DFT results

[DD-PBE0 on HSE06 geometries] 4H-silicon carbide, complex formed by Mg substituting for Si and an O interstitial, 4H polytype, charge +1, spin 1/2, on the quasi-cubic site of Si, about C1 symmetry, nucleus: Si with 4 C at 1.86 to 1.90 Å, 1.87 Å from the atom with the most spin: spin density integrated over the atom's Voronoi cell = 0.005 electrons
[RPBE//rev-vdW-DF2] reaction Mo(N(CH3)2)4* → Mo(CH3NCH2)(N(CH3)2)3* + H* on Si-terminated tetragonal MoSi2(112) precovered with 3.6 N(CH3)2 per nm², 1.65 nm² cell (remark: the clean surface was searched harder than the layer; it binds differently on the clean surface): ΔETS relative to the clean surface (gas-phase reference for both) = 1.38 eV
[HSE06] wurtzite aluminum nitride [P6₃mc], Au substituting for Al, net spin 2 μB at charge +2 and 3 μB at charge +1 (remark: such barriers missed their lab check, and real ones can be far lower): classical activation energy for hole capture at charge +1, from the CC diagram = 0.15 eV, Marcus activation energy for hole capture by the defect in charge state +1 = 0.16 eV
[r2SCAN+rVV10] h-BN-like ZnO with 25% Ca substitution on the cation sublattice, layers constrained to be planar, clamped to the wurtzite phase's (0001) plane at +3% biaxial strain, one quasi-random Zn36Ca12O48 cell: average Bader charge of Zn = 1.28 e, average Bader charge of Ca = 1.52 e, average Bader charge of O = -1.34 e
[RPBE//rev-vdW-DF2] decomposition of SiH₃Cl* to SiH₃* + Cl* over Ni/Si-terminated NiSi(111) in the presence of coadsorbed CH₂CHCH₂ (1.7 nm⁻²), 1.16 nm² cell (remark: the reactant is unbound in this method, so this means little): energy barrier for the surface reaction from the adsorbed initial state = 0.28 eV
[LAK on r2SCAN geometries] amorphous In-Zn-O with In:Zn = 5:1, O atom (neighbours In at 2.14 Å (which has 6 O), In at 2.17 Å (5 O), In at 2.20 Å (6 O), In at 2.46 Å (6 O); 3.7 Å from the defect) at an O vacancy holding one H (charge -1; as H on metal; the missing O was bonded to 3 In; nearest metals In at 1.7 Å, In at 2.0 Å, In at 2.3 Å, In at 2.9 Å and Zn at 3.4 Å) (remark: such values missed their lab check; a learned potential made the glass; the structure isn't a minimum in HSE06; it may ionize in a larger cell; metals trap two of the electrons, and in HSE06 such forms are almost never as stable as charge +1): electric quadrupole coupling constant C_Q of the O-17 nucleus = 2.45 MHz, η (EFG) = 0.50
[r2SCAN ΔSCF on r2SCAN+rVV10 geometries] hydroxylated bixbyite In2O3(111), with 3.4 bridging OH per nm², In atom (in CH4InO; bonded to O and C, and to 2 O of the surface) of the adsorbed product of the step O-InMe2* + H2O → O-InMe(OH)* + CH4 (earlier: InMe3 binds at O-H and loses Me as CH4), coverage 0.56 per nm² (remark: its lab check passed, but had no case like this; its calibration, in a metal, may not carry over; the product may have lower forms): In 3d5/2 BE (vs. E_vac of the adsorbate-free surface, one-point calibration to experiment) = 449.24 eV
[ωB97M-V/SMD//B3LYP-D4] aqueous cleavage of the Si-O bond of Si(CH₂NH₂)(OH)₂-OSiH₃ (a cluster model of a low-k film or a silane's monolayer) by acid hydrolysis with H₃O⁺, 3 further explicit waters, etchant at 1 mol/L, associative path (remark: this method missed its lab check; in ωB97M-V/SMD it lies below a neighboring minimum, so is no barrier from that side): Gibbs activation energy ΔG‡ of TS1 measured from the separate reactants (2 H transfers with formation of the Si-O bond, 25 °C) = 24.8 kJ mol⁻¹, G_rel of transition state 2 (H transfer and Si–O bond rupture, 25 °C, zero at the isolated reactants) = 27.0 kJ mol⁻¹